DFT results

At the r²SCAN+rVV10 level, one Mo adatom on freestanding perfect 1H-WSe2 monolayer with the in-plane lattice expanded by 2% biaxially (remark: not checked against measurements; the top is a crossing of two electronic states; assumes that the spin changes freely) shows a penetration barrier through the sheet from the most stable site of 2.19 eV.
According to r²SCAN+rVV10, one Rh atom on suspended single-layer 1H-MoS2 containing one Mo vacancy (remark: not checked against measurements; assumes that the spin changes freely; leaving the opening costs more) has a penetration barrier through the sheet from the most stable site of 3.68 eV.
At the rev-vdW-DF2 on r²SCAN+rVV10 geometries level, Al single atom + V_S(top) + V_S(bottom), nearest pair, in free-standing 1T-PtS2 monolayer (remark: not checked against measurements; the empty opening is metastable; leaving the opening costs more; a lower state that displaces an atom of the sheet isn't counted) shows a penetration barrier through the sheet from the most stable site of 1.30 eV.
At the rev-vdW-DF2 on r²SCAN+rVV10 geometries level, single Zn atom on freestanding GaS monolayer with one S vacancy in the top S layer (remark: not checked against measurements; a lower state that displaces an atom of the sheet isn't counted) shows a penetration barrier through the sheet from the most stable site of 1.22 eV.
According to RPBE on r²SCAN+rVV10 geometries, single Cr atom on freestanding GaS monolayer with one S vacancy in the top S layer (remark: not checked against measurements) has a penetration barrier through the sheet from the most stable site of 3.07 eV.
According to HSE06+rVV10 on r²SCAN+rVV10 geometries, single Sc atom on freestanding 1T-ZrS2 monolayer with one S vacancy in the top S layer (remark: not checked against measurements; may not be converged) has a penetration barrier through the sheet from the most stable site of 2.00 eV.
At the rev-vdW-DF2 on r²SCAN+rVV10 geometries level, one Co adatom on freestanding perfect 1H-WSe2 monolayer with the in-plane lattice expanded by 4% biaxially (remark: not checked against measurements) shows a penetration barrier through the sheet from the most stable site of 1.06 eV.
At the HSE06+rVV10 on r²SCAN+rVV10 geometries level, isolated Rh atom on a suspended pristine 1T-PtS2 monolayer (remark: not checked against measurements; may not be converged) shows a penetration barrier through the sheet from the most stable site of 2.45 eV.
According to r²SCAN+rVV10, an Co atom adsorbed on divacancy-defective free-standing graphene (remark: not checked against measurements; leaving the opening costs more) has a penetration barrier through the sheet from the most stable site of 0.04 eV.
According to HSE06+rVV10 on r²SCAN+rVV10 geometries, one W adatom on freestanding perfect 1H-WSe2 monolayer with the in-plane lattice expanded by 2% biaxially (remark: not checked against measurements; the top is a crossing of two electronic states; assumes that the spin changes freely; a lower state that displaces an atom of the sheet isn't counted) has a penetration barrier through the sheet from the most stable site of 3.52 eV.
At the r²SCAN+rVV10 level, single copper adatom on a suspended hexagonal SiO2 bilayer without defects (remark: not checked against measurements) shows a penetration barrier through the sheet from the most stable site of 0.41 eV.
According to HSE06+rVV10 on r²SCAN+rVV10 geometries, Ga adatom on free-standing 1L 1H-WS2 with a V_W + 3V_S defect complex of adjacent sites, cut from the upper face (remark: not checked against measurements; leaving the opening costs more) has a penetration barrier through the sheet from the most stable site of 0.84 eV.